At the PBEsol on HSE06 geometries level, the complex formed by silicon on the carbon site and a chlorine-for-carbon substitution in 4H-silicon carbide (4H polytype, charge +2, spin 1/2, on the hexagonal site of C and the quasi-cubic site of C, about Cs symmetry, nucleus: Si with 4 C at 1.88 to 1.89 Å and 1 Si at 2.64 Å, 2.64 Å from the atom with the most spin, mean of 2 alike) (remark: the isotropic part lacks core polarization) shows a ²⁹Si isotropic hf coupling (A_xx + A_yy + A_zz)/3 of -31.5 MHz and an anisotropic ²⁹Si hyperfine constant b (A∥ = a + 2b) of -0.79 MHz.